Computed values

compound & space group & case & method & frequency at which the normalised accumulated lattice thermal conductivity for 100 nm crystallites reaches 50% [cm⁻¹] & frequency at which the normalised accumulated lattice thermal conductivity for 100 nm crystallites reaches 90% [cm⁻¹] \\
\hline
CuInS2 & Pna21 & at 300 K & r2SCAN & 49 & 97 \\
Ba(BrO3)2 & C2/c & at 300 K & r2SCAN & 39 & 129 \\
MnCrAsO6 & P42nm & at 600 K & r²SCAN+U & 151 & 327 \\
LiNbO3-type lithium osmate & R3c & calculated at 300 K & r2SCAN & 101 & 292 \\
Ag₅MgSbO₆ & P-31c & calculated at 600 K & r2SCAN & 67 & 408 \\
magnesium hexafluorogermanate & R-3 & calculated at 600 K & r2SCAN & 80 & 322 \\
Mo2O3 & R-3c & at 600 K & r²SCAN+U & 98 & 217 \\
Gd₃MgAlS₇ & P6₃ & calculated at 600 K & r2SCAN & 40 & 174 \\
NaHF2 & R-3m & at 300 K & r2SCAN & 93 & 161 \\
Sm₃GaO₆ & Cmc2₁ & calculated at 600 K & r2SCAN & 58 & 185 \\
ScInO3 & P63/mmc & at 600 K & r2SCAN & 139 & 354 \\
TiTa2O6 & P42/mnm & at 300 K & r²SCAN+U & 94 & 266 \\
RuOF3 & P212121 & at 600 K & r2SCAN & 62 & 307 \\
rhombohedral erbium oxyfluoride & - & calculated at 600 K & r2SCAN & 85 & 281 \\
LaHBr2 & P63/mmc & at 300 K & r²SCAN+rVV10 & 59 & 131 \\
La₂FeGeO₆ & P-1 & calculated at 300 K & r²SCAN+U & 89 & 479 \\
Sr₃GeO₅ & P4/ncc & calculated at 300 K & r2SCAN & 64 & 171 \\
α-vanadia & Pmmn & calculated at 300 K & r²SCAN+rVV10 & 110 & 435 \\
ordered Ga₀.₅Al₀.₅Te & P-6m2 & calculated at 300 K & r²SCAN+rVV10 & 60 & 89 \\
La₂CoGeO₆ & P2₁/c & calculated at 600 K & r²SCAN+U & 63 & 381 \\
calcium chromate & I4₁/a & calculated at 300 K & r2SCAN & 100 & 254 \\
Na₂BaAl₄Si₄O₁₆ & Iba2 & calculated at 300 K & r2SCAN & 65 & 331 \\
RbNaS & P4/nmm & calculated at 300 K & r²SCAN+rVV10 & 47 & 175 \\
Li₅TcO₆ & C2/m & calculated at 300 K & r2SCAN & 108 & 346 \\